DFT results

- Ca-Rh-Zn compound CaRhZn$_{2}$ (Cmcm): GGA-PBEsol calculated band gap 0.0 eV
- Ti$_{6}$SnGePt (P-6): MGGAC calculated band gap 0.0 eV
- CsCuF$_{3}$ (cesium copper fluoride) (P4/mbm), (100) face, film 6.4 angstroms in thickness: r²SCAN (remark: doubtful) calculated band gap 1.0 eV
- Y3Sn3Ge (Cmcm): GGA-PBEsol calculated band gap 0.0 eV